freestanding (101)-oriented tetragonal ZrO₂ (P42/nmc) thin film with a thickness of 6 cation layers, bare slab, Nd-doped in the central layers, 2 Zr replaced and 1 O removed per 45 Å² cell, indexed to a 3.6 × 3.6 × 5.2 Å cell
functional: r2SCAN on r2SCAN+rVV10 geometries
remark: not checked against measurements; the doped film is only metastable; includes a rearrangement of a face
solution energy of Nd taking up hexagonal Nd₂O₃ and giving off monoclinic ZrO₂: -0.053 eV per Nd
absolute difference in vacuum-level step between the doped and undoped films: 0.53 eV